Calculated properties

Within r²SCAN+rVV10, ferroelectric t-KNbO₃(001) (P4mm) between (001)-oriented palladium plates with no voltage across them (16 cation planes thick, ending in NbO2 below and KO above, fcc Pd strained to fit the film, abrupt single-domain model, polarized toward the top interface, at the interface that the polarization points toward) (remark: not checked against measurements) is found to have an areal density of contacts from the film's O to the electrode's Pd of 6.3 per nm², a shortest length of contacts from the film's O to the electrode's Pd of 2.31 Å, a mean length of contacts from the film's O to the electrode's Pd of 2.31 Å, an areal density of contacts from the film's K to the electrode's Pd of 31.7 per nm², a shortest length of contacts from the film's K to the electrode's Pd of 2.77 Å and a mean length of contacts from the film's K to the electrode's Pd of 3.50 Å.
Within r²SCAN+rVV10, a short-circuited Pd(111)/Hf₀.₅Zr₀.₅O₂(001)/Pd(111) capacitor with a polar Pca2_1 film (8 cation planes thick, ordered alloy, fcc Pd strained to fit the film, abrupt single-domain model, polarization counted from cubic fluorite, at the interface that the polarization points away from) (remark: not checked against measurements; the electrode is strained by up to 5.4%) is found to have an areal density of contacts from the film's O to the electrode's Pd of 15.1 per nm², a shortest length of contacts from the film's O to the electrode's Pd of 2.14 Å, a mean length of contacts from the film's O to the electrode's Pd of 2.16 Å, an areal density of contacts from the film's Hf to the electrode's Pd of 7.6 per nm², a shortest length of contacts from the film's Hf to the electrode's Pd of 2.96 Å and a mean length of contacts from the film's Hf to the electrode's Pd of 3.25 Å.